TlSbO3 (P-31c); r2SCAN meta-GGA; fraction of thallium s states at the valence band edge: 51 %
Tl2SnTeO6 (P-31c); r2SCAN meta-GGA; fraction of thallium s states at the valence band edge: 48 %
TlCuSe (P6_3/mmc); r²SCAN+rVV10; fraction of thallium s states at the valence band edge: 1 %
B2 TlCl; r²SCAN+rVV10; fraction of thallium s states at the valence band edge: 35 %
tetragonal TlSe (I4/mcm); r²SCAN+rVV10; fraction of thallium s states at the valence band edge: 28 %
Tl2Hg2PdCl8 (C2/m); r²SCAN+rVV10; fraction of thallium s states at the valence band edge: 4 %